TM gives Ag2CaSiTe4 (I-42m, #121) a computed band-gap energy of 1.22 eV.